Computed values

With PBE0-D3(BJ) on r2SCAN+rVV10 geometries, we obtain for one triplet O2 molecule in GeSe2 (amorphous) (at one cell's bottleneck, in a ring of 10 Ge and 10 Se atoms, centred 2.5 Å from the nearest atom of the undisturbed glass, closest contact O to Se 2.89 Å) (remark: not checked against measurements; a learned potential made the glass; the search can miss sites where the gas takes an electron or reacts; the top is approximate, as no saddle converged) a barrier to permeation (highest point of the easiest path through the glass, relative to the free gas) of 0.34 eV and a barrier to diffusion (highest point of the easiest path through the glass, relative to the lowest site) of 0.51 eV.
Calculations on one Xe atom in non-crystalline SiO2 of normal mass density from a bond-switching simulation (at one cell's bottleneck, in a ring of 7 Si and 7 O atoms, centred 2.25 Å from the nearest atom of the undisturbed glass, closest contact Xe to O 2.77 Å) with r2SCAN+rVV10 (remark: not checked against measurements; the glass is a bond-switching model) yield a barrier to permeation (highest point of the easiest path through the glass, relative to the free gas) of 2.51 eV, a barrier to diffusion (highest point of the easiest path through the glass, relative to the lowest site) of 2.47 eV and a zero-point correction to the barrier to permeation of 0.02 eV.
With r2SCAN+rVV10, we obtain for one He atom in Na2Si2O5 (amorphous) (at one cell's bottleneck, in a ring of 3 Na, 2 Si and 5 O atoms, centred 1.96 Å from the nearest atom of the undisturbed glass, closest contact He to Na 2.12 Å) (remark: not checked against measurements; a learned potential made the glass) a barrier to permeation (highest point of the easiest path through the glass, relative to the free gas) of 0.41 eV, a barrier to diffusion (highest point of the easiest path through the glass, relative to the lowest site) of 0.44 eV and a zero-point correction to the barrier to permeation of 0.05 eV.
With r2SCAN on r2SCAN+rVV10 geometries, we obtain for one H2 molecule in SnO2 (amorphous) (remark: not checked against measurements; a learned potential made the glass; for the intact gas, which may also react with the glass; in some cells a lower path may be missing) a barrier to permeation (highest point of the easiest path through the glass, relative to the free gas, median over 5 cells) of 2.09 eV and a barrier to diffusion (highest point of the easiest path through the glass, relative to the lowest site, median over 5 cells) of 1.76 eV.
With r2SCAN+rVV10, we obtain for one Kr atom in Zr2Al2O7 (amorphous) (remark: not checked against measurements; a learned potential made the glass; in some cells the gas only turns or shifts at the saddle, or a lower path may be missing, or what the saddle joins is unconfirmed, or the barrier is only a lower bound for its path) a barrier to permeation (highest point of the easiest path through the glass, relative to the free gas, median over 5 cells) of 6.28 eV, a barrier to permeation with zero-point energy (highest point of the easiest path through the glass, relative to the free gas, median over 5 cells) of 6.31 eV, a barrier to diffusion (highest point of the easiest path through the glass, relative to the lowest site, median over 5 cells) of 4.43 eV and a barrier to diffusion with zero-point energy (highest point of the easiest path through the glass, relative to the lowest site, median over 5 cells) of 4.43 eV.
With r2SCAN on r2SCAN+rVV10 geometries, we obtain for one Xe atom in TiSi2O6 (amorphous) (at one cell's bottleneck, in a ring of 2 Ti, 5 Si and 7 O atoms, centred 1.53 Å from the nearest atom of the undisturbed glass, closest contact Xe to Ti 2.74 Å) (remark: not checked against measurements; a learned potential made the glass; bonds of the glass change) a barrier to permeation (highest point of the easiest path through the glass, relative to the free gas) of 3.02 eV and a barrier to diffusion (highest point of the easiest path through the glass, relative to the lowest site) of 2.95 eV.
Calculations on one Ne atom in MgSiO3 (amorphous) (at one cell's bottleneck, in a ring of 4 Mg, 1 Si and 5 O atoms, centred 2.02 Å from the nearest atom of the undisturbed glass, closest contact Ne to Mg 2.27 Å) with r2SCAN on r2SCAN+rVV10 geometries (remark: not checked against measurements; a learned potential made the glass; bonds of the glass change; counted from a lower form of the glass) yield a barrier to permeation (highest point of the easiest path through the glass, relative to the free gas) of 1.43 eV and a barrier to diffusion (highest point of the easiest path through the glass, relative to the lowest site) of 1.46 eV.
With r2SCAN+rVV10, we obtain for one H2O molecule in Nb2O5 (amorphous) (at the limiting aperture of a single model cell, centered 2.38 Å from the closest atom of the undeformed glass, with a nearest contact of 1.65 Å from diffusant H to network O) (remark: not checked against measurements; a learned potential made the glass; bonds of the glass change; for the intact gas, which may also react with the glass; a lower path may be missing) a barrier to permeation (highest point of the easiest path through the glass, relative to the free gas) of -0.41 eV, a barrier to diffusion (highest point of the easiest path through the glass, relative to the lowest site) of 1.10 eV and a zero-point correction to the barrier to permeation of 0.10 eV.
Calculations on one Ar atom in GeO2 (amorphous) (at one cell's bottleneck, in a ring of 7 Ge and 7 O atoms, centred 2.36 Å from the nearest atom of the undisturbed glass, closest contact Ar to O 2.77 Å) with r2SCAN on r2SCAN+rVV10 geometries (remark: not checked against measurements; a learned potential made the glass) yield a barrier to permeation (highest point of the easiest path through the glass, relative to the free gas) of 0.78 eV and a barrier to diffusion (highest point of the easiest path through the glass, relative to the lowest site) of 0.84 eV.
Calculations on one N2 molecule in Ga2O3 (amorphous) (at one cell's bottleneck, in a ring of 5 Ga and 5 O atoms, centred 1.68 Å from the nearest atom of the undisturbed glass, closest contact N to O 2.17 Å) with PBE0-D3(BJ) on r2SCAN+rVV10 geometries (remark: not checked against measurements; a learned potential made the glass; for the intact gas, which may also react with the glass; a lower path may be missing) yield a barrier to permeation (highest point of the easiest path through the glass, relative to the free gas) of 4.62 eV and a barrier to diffusion (highest point of the easiest path through the glass, relative to the lowest site) of 3.73 eV.